Calculations on a single Hf atom on free-standing graphene with a three-atom vacancy with rev-vdW-DF2 on r2SCAN+rVV10 geometries (remark: not checked against measurements; leaving the opening costs more) yield a trans-sheet penetration energy barrier measured from the as-landed position of 0.07 eV.

With scalar-relativistic r2SCAN, we obtain for a two-atom system of uncharged V and Sb in free space (lowest-energy electronic solution found) a splitting between the two lowest-energy electron configurations found (R = 1.4 Å) of 0.35 eV, a splitting between the two lowest-energy electron configurations found (R = 1.6 Å) of 0.72 eV, a splitting between the two lowest-energy electron configurations found (R = 1.8 Å) of 0.03 eV, a splitting between the two lowest-energy electron configurations found (R = 2 Å) of 0.52 eV, a splitting between the two lowest-energy electron configurations found (R = 2.2 Å) of 0.66 eV and a splitting between the two lowest-energy electron configurations found (R = 2.4 Å) of 0.54 eV.

With DD-RSH-CAM, we obtain for substitutional selenium on the nitrogen site in α-Si3N4 (6c Wyckoff site, 3 Si neighbors, mean distance 1.73 Å) (remark: this method missed its lab check) a (+/-) level relative to the valence band maximum of 4.85 eV, a (+/-) level's depth below the conduction band minimum of 2.40 eV, a (-/3-) level relative to the valence band maximum of 5.84 eV and a (-/3-) level's depth below the conduction band minimum of 1.41 eV.

Calculations on substitutional zirconium on the cadmium site in wurtzite CdSe with r2SCAN+rVV10 yield a r_min(Zr–Se), charge state q = +1 of 2.61 Å and an off-centre displacement of the Zr atom at charge +1 of 0.06 Å.

With GGA-PBEsol, we obtain for w-BeO:Zn with Zn at 50% of cation sites (σ = 0, single SQS configuration, Be24Zn24O48) (remark: not checked against measurements) an electromechanical coupling factor kt² of 4.5 %.

With r²SCAN, we obtain for C on O's site next to interstitial H in HfZrO4 (space group Pc) (polar orthorhombic phase, Hf and Zr in alternate (001) planes, charge -1, at a 4-fold site of O, C1 symmetry, local vibrational mode: the highest of 3, mainly a stretch of C-H) a deuterium isotopic shift Δν in the harmonic approximation (D substituted for the defect H) of -786.6 cm-1, a harmonic isotopic frequency ratio ω_H/ωD (D substituted for the H atom of the defect) of 1.360 and a Δω_harm (¹²C→¹³C at defect C) of -8.8 cm-1.

With DD-PBE0 on r2SCAN geometries, we obtain for a single interstitial Ga atom in a-SiO2 (total charge +1, EF halfway between the band edges, sample mean over cells with the metal at each cell's lowest-energy site) (remark: not checked against measurements; a learned potential made the glass) a solution energy relative to a free gallium atom of -2.24 eV.

With r²SCAN, we obtain for a Ga atom (bonded to 4 O; 3.33 Å from the defect) at an O vacancy holding one H (charge -1; as H on metal; the missing O was bonded to 1 In and 2 Ga; nearest metals Ga at 1.7 Å, In at 1.8 Å, Ga at 2.3 Å, Ga at 3.2 Å and Ga at 3.3 Å) in amorphous In-Ga-Zn oxide (In:Ga:Zn = 1:4:1) (remark: not checked against measurements; a learned potential made the glass; metals trap two of the electrons, and in HSE06 such forms are almost never as stable as charge +1; without the cell's charged background, about 0.2 eV higher per unit of positive charge; with the core hole its sign may differ) an initial-state Ga 1s core-level binding energy shift relative to the Ga average in the defect-free film of 0.07 eV and a ΔEB(Ga 1s, initial state) with respect to the same site in the defect-free cell of 0.17 eV.

Calculations on an oxygen–tin defect pair (O_i–Sn_Si) in alpha-quartz SiO2 (space group #154) (charge +1, spin 1/2, about C1 symmetry, nucleus: Sn with 5 O at 1.88 to 2.24 Å, part of the defect, 2.2 Å from the atom with the most spin) with PBEsol on HSE06 geometries (remark: the isotropic part lacks core polarization) yield an isotropic ¹¹⁹Sn hyperfine coupling constant A_iso of 85.2 MHz and an axial component b of the tin-119 hyperfine tensor (A∥ = A_iso + 2b) of 2.46 MHz.

Calculations on MoO2(C2H5)F(a) → MoO2(C2H4)F(a) + H(a) on the Mo(110) facet with optB88-vdW//rev-vdW-DF2 (remark: this method puts whole depositions too far uphill) yield a surface reaction energy ΔE, each adsorbate in its own cell of -0.71 eV.

With GGA-PBEsol, we obtain for polar orthorhombic (Pca21) ZrO2 with Bi on 18.8% of the cation sites and compensating vacancies on 4.69% of the O sites (at zero stress, single quasirandom Zr26Bi6O61 supercell without domain walls, tensor axes: 1 long axis, 3 along P (P = 0 in fluorite)) (remark: not checked against measurements; a more distorted form of the stress-free polar phase is lower; uncertain, as one strain is very soft) a piezoelectric strain constant d33 of 5.7 pm/V, a piezoelectric strain constant d31 of -0.1 pm/V, a piezoelectric strain constant d32 of -28.1 pm/V, a piezoelectric strain constant d15 of -19.5 pm/V and a piezoelectric strain constant d24 of 2.9 pm/V.

Calculations on a vacancy of Ca next to a vacancy of F in CaF2 (space group Fm-3m) (in its lowest form at each charge) with HSE06 (remark: the supercell may bias an open shell's anisotropy; not checked against measurements) yield a Fermi level above EV at which the stable charge state changes between 0 and -1, for a hydrostatic volume change of -1.5% of 1.492 eV, a Fermi level above EV at which the stable charge state changes between 0 and -1, for a hydrostatic volume change of +1.5% of 1.422 eV, a (0/-1) transition level above the valence band maximum under -2% biaxial (001) in-plane strain, for the lowest-energy orientation of 1.526 eV, a (0/-1) transition level above the valence band maximum under +2% biaxial (001) in-plane strain, for the lowest-energy orientation of 1.369 eV, a defect level E(0/-1) − Ev in the most stable orientation, uniaxially stressed along [110] to -1% strain of 1.468 eV and a defect level E(0/-1) − Ev in the most stable orientation, uniaxially stressed along [110] to +1% strain of 1.451 eV.

With r2SCAN molecular dynamics, we obtain for one impact of a neutral 25 eV Ar atom on Si(100)-(2×1), with one Br on each dimer atom (incident along the normal, on a line that passes 0.93 Å from Br 2.1 Å above the top and 0.70 Å from Si at the top, slab at 0 K) (remark: one trajectory, not a mean) a total kinetic energy of the atoms remaining at the end of the 520 fs trajectory of 4.02 eV, an increase in potential energy at the end of the 520 fs run of 11.62 eV and an energy transferred to the surrounding solid, modelled by damping, over the full 520 fs trajectory of 7.40 eV.

Calculations on H atom transfer from adsorbed MoO(OH)Cl2 to the Si-terminated Mo3Si(110) surface, leaving MoO2Cl2* with RPBE//rev-vdW-DF2 yield an ETS − EIS, with the adsorbed reactant as initial state of 0.96 eV.

Calculations on the gas-phase dissociative electron attachment e⁻ + SiMe3(nPr) → SiMe2(nPr) + CH3⁻ with PBE0-D3(BJ)//ωB97X-D3(BJ) (remark: not checked against measurements) yield a 0 K thermochemical limit for the reaction of 3.87 eV.

With B2GP-PLYP-D3(BJ)//ωB97X-D3(BJ), we obtain for the appearance of O⁺ from gaseous WO2(NH2) under electron impact (co-products: WO(NH2) + 2 e⁻) (remark: not checked against measurements) a 0 K thermochemical limit for the reaction of 21.32 eV.

With r2SCAN+rVV10, we obtain for rock salt GaN with Mg on 8.33% of the cation sites and Ti on 8.33% of the cation sites (stress-free, one quasi-random Ga40Mg4Ti4N48 cell) (remark: this method missed its lab check) a relative energy (wurtzite phase = 0) of 642.5 meV per formula unit.

With RPBE on r2SCAN+rVV10 geometries, we obtain for a shorted metal-ferroelectric-metal structure of Pca2_1 Hf0.5Zr0.5O2(001) with Rh(110) as top and bottom electrodes (8 cation planes thick, ordered alloy, fcc Rh strained to fit the film, abrupt single-domain model, polarization counted from cubic fluorite, polarized from bottom to top, with one O moved from the film's outermost layer into the electrode at the top interface, one per 79 Å², neutral cell) (remark: not checked against measurements; an unfinished lab check has two electrodes in the wrong order) a reaction energy for oxygen transfer from the film into the electrode of 3.68 eV.

With r2SCAN + SOC + Boltzmann transport with a constant mean free path, we obtain for Ga1 La3 (space group #221) (r2SCAN-relaxed structure) (remark: not checked against measurements; the lattice has imaginary phonons at 295 K in one or more functionals) a transverse orbital magnetoresistance Δρ/ρ at Bλ = 100 T nm (averaged over three axes) of 1.5 %, a transverse orbital magnetoresistance Δρ/ρ at Bλ = 1000 T nm (averaged over three axes) of 38 %, an orbital Δρ∥/ρ0 averaged over three axes at Bℓ = 100 T·nm of 1.2 % and an orbital Δρ∥/ρ0 averaged over three axes at Bℓ = 1000 T·nm of 26 %.

With r2SCAN+rVV10, we obtain for the reaction RuCp2 → C10H9Ru* + H* (by C-H scission; RuCp2 = bis(cyclopentadienyl)ruthenium) on bare NiAl(110) (0.92 nm² cell) a dTS(C–H) of the bond cleaved in the reaction of 1.72 Å, a lower bound on ν_imag of the transition state of 637 cm-1 and a zero-point correction to the activation energy measured from the separated reactants of -0.19 eV.

With r²SCAN, we obtain for the Σ43 (556)[1-10] symmetric tilt grain boundary in bcc W (remark: not checked against measurements) an ideal work of separation of 5.10 J m⁻².

Calculations on substitutional titanium in C (space group #227) (neutral charge state) with HSE06 (partly with r2SCAN force constants) + T-matrix and Boltzmann transport (remark: the same calculation in r2SCAN missed its lab check; from a small supercell, whose images affect the defect strongly) yield a phononic thermal conductivity at room temperature with 1 × 10¹⁷ defects per cubic centimeter of 2590 W/(m K), a kL (300 K, defect conc. 1e18 cm⁻³) of 2390 W/(m K), a κph (T = 300 K, n_def = 1 × 10¹⁹ cm⁻³) of 1580 W/(m K) and a lattice thermal conductivity at room temperature for a defect concentration of 1 × 10²⁰ cm⁻³ of 614 W/(m K).

Calculations on the reaction Ir(hfac)(CO)2* + O* → Ir(hfac)(CO)* + CO2* on Ir(111) (hfac: hexafluoroacetylacetonate) with rev-vdW-DF2 yield an Ir-C separation at the saddle point for the dissociating bond of 2.42 Å, a C-O bond length in the transition state (forming bond) of 1.79 Å, a magnitude of the imaginary frequency at the transition state in the rigid-slab approximation of 367 cm-1, a Bader charge on the adsorbate in the transition state (net) of -1.16 e and a zero-point energy correction to the forward activation energy of 0.00 eV.

With r2SCAN+rVV10, we obtain for Mn-doped antipolar orthorhombic Pbca HfO2 with 3.12% Mn on the cation sites and 1.56% charge-compensating O vacancies on the O sites (σ = 0, single SQS configuration, Hf31MnO63) a crystal volume per cation-sublattice site of 32.93 Å3 and a spin-only net moment per cell, calculation started from ferromagnetic alignment of 5 μB.

Calculations on WCl5 on the bare ruthenium (0001) surface (coverage 0.99 × 10¹⁴ cm⁻², molecular state) with r2SCAN+rVV10 (remark: at best metastable, as a reacted form is lower in r2SCAN+rVV10) yield a shortest W_ads–Ru_surf bond distance of 2.47 Å, a shortest Cl_ads–Ru_surf bond distance of 2.40 Å and a largest Δd(W-Cl) on adsorption of 0.336 Å.

With scalar-relativistic PBE0, we obtain for a two-atom system of uncharged Ga and Ir in free space (lowest state found, impact parameter b = 0, vs. Ecm) (remark: not checked against measurements) a turning-point distance for a collision energy of 300 eV of 0.890 Å, a turning-point distance for a collision energy of 1000 eV of 0.665 Å and a turning-point distance for a collision energy of 3000 eV of 0.4918 Å.

With r2SCAN+rVV10//rev-vdW-DF2, we obtain for the reaction Cu(dmap)2* → Cu(CH3N(CH3)CH2CH(CH2)O)(dmap)* + H* on Al-terminated θ-CuAl2(001) precovered with 1.6 dmap per nm² (1.83 nm² cell, dmap: 1-dimethylamino-2-propoxide) (remark: the same calculation in rev-vdW-DF2 missed its lab check on clean surfaces' barriers; the surface itself rearranges; the layer rearranges into a higher form than its reference, and a lower one may exist; a lower path, on which other bonds change too, may exist) an Ea,app (from the gas-phase reactant) of -1.02 eV.

Calculations on HF on clean IrO2(110) (coverage 0.83 per nm², reacted: split into F (on Ir) and H (on O), 1 F-H bond opened) with vdW-DF2 (remark: the same calculation in r2SCAN+rVV10 missed its lab check; the thin slab distorts) yield a reactive adsorption energy from the gas (negative if exothermic) of -1.97 eV.

With transition-state theory on HSE06-D3(BJ)//r2SCAN+rVV10, we obtain for the reaction O-[C3H9Si]* + Ru(EtCp)2 → O-Ru(EtCp)* + [C3H9Si]EtCp (Ru(EtCp)2 = bis(ethylcyclopentadienyl)ruthenium) at a full inhibitor layer of (dimethylamino)trimethylsilane (bound by SiMe3(NMe2) + H* → SiC3H9* + C2H7N; 3.4 per nm²) on amorphous TiO2 with 4.1 OH per nm² (1.46 nm² cell, gas at 10 Pa) (remark: not checked against measurements; a higher saddle may lie on the way; one patch of a glass that a learned potential made; with estimated vibrations) an Ea(from adsorbed state, 250 °C) in the Arrhenius rate law of 4.41 eV, a common logarithm of the forward reaction rate coefficient (per second, from the adsorbed state) at 250 °C of -29.8, a base-10 logarithm of the reverse rate coefficient in s⁻¹ at 250 °C of 4.5 and a log10 of the reaction probability per impingement at T = 250 °C of -41.6.

Calculations on the reaction Si-Si + H2O → Si-OH + H-Si of one molecule with one Si-Si bond in amorphous Si40O70 (SiOₓ, x = 1.75) (at one 2.29 Å bond picked for a low transition state and as typical, with the attacked Si bonded to 3 O and 1 Si, and the leaving Si to 3 O and 1 Si at angles of 100°, 109° and 120° to the bond) with rev-vdW-DF2 on r2SCAN+rVV10 geometries (remark: barely checked against measurements; the glass is a bond-switching model; other bonds change too; probably about 0.2 eV too low, to judge by coupled cluster on molecules) yield an E(TS) − E(free molecule) − E(empty glass) of 1.78 eV and an energy barrier relative to the most stable pre-reaction complex at the bond of 1.42 eV.

Calculations on substitutional ruthenium on the aluminum site in CuAu-I GaAlAs2 (ordered phase of the alloy) with HSE06 (remark: less sure for a partly filled d or f shell) yield a (+/0) level relative to the valence band maximum of 0.81 eV, a (+/0) level's depth below the conduction band minimum of 1.03 eV, a (0/-) level relative to the valence band maximum of 1.28 eV and a (0/-) level's depth below the conduction band minimum of 0.56 eV.

With r2SCAN+rVV10, we obtain for the reaction Si-N + HCl → Si-Cl + H-N of one molecule with one Si-N bond in amorphous SiOCN with 11 at.% H (Si40O40N18C10H14 model) (at one 1.69 Å bond picked for a low transition state, with the attacked Si bonded to 2 O and 2 N, and the leaving N to 1 H and 2 Si at angles of 117° and 135° to the bond, before the molecule comes) (remark: the glass is a bond-switching model) a Bader charge on the attacked Si atom of 3.18 e and a Bader effective charge of the departing N atom of -1.97 e.